* 2H-ScCuO2 in P63/mmc, Ta substituting for Sc, 1 in 8: PBE0 theoretical max. energy gap near E_F 2.717 eV, theoretical E_gap (HOMO-LUMO) 2.717 eV [measured: undoped ScCuO2 (phase not stated): band gap 3.5 eV]
* rhombohedral Ba₂LaTaO₆ in R3̄, no. 148: evGW@r2SCAN theoretical max. energy gap near E_F 5.592 eV, theoretical E_gap (HOMO-LUMO) 5.592 eV
* rhombohedral barium orthovanadate in R3̄m, no. 166, arsenic incorporated on the oxygen sublattice (As_O) (5-fold site), substituted fraction x = 1/16: DD-r2SCANH (remark: doubtful) theoretical max. energy gap near E_F 2.340 eV [measured: undoped Ba3V2O8 (rhombohedral, R-3m): optical gap 4.0 eV (fundamental absorption boundary, optical absorption)]
* orthorhombic NaCaClBr₂ in Cmcm, no. 63, tellurium incorporated on the bromine sublattice (Te_Br), substituted fraction x = 1/12: HSE06+SOC theoretical max. energy gap near E_F 2.291 eV, theoretical E_gap (HOMO-LUMO) 1.943 eV, total spin magnetic moment of the cell 0.905 Bohr magnetons, largest local magnetic moment (spin contribution) 0.524 Bohr magnetons, largest orbital moment magnitude on any atom 0.052 Bohr magnetons